{"compound": "tetragonal BaPbHf2O6", "space_group": "#123", "system": "[100], [001] shear strain component = +5.4%", "method": "DFT (r2SCAN)", "energy relative to the unstrained cell [meV/atom]": 11.34, "shear stress [GPa]": 4.758}
{"compound": "monoclinic Ga2AlN3", "space_group": "#9", "system": "(001) in-plane biaxial strain of -3%, no out-of-plane cell relaxation", "method": "PET-MAD-S 1.6 (machine-learned potential)", "energy relative to the unstrained cell [meV/atom]": 33.24, "mean in-plane stress, positive in tension [GPa]": -17.13}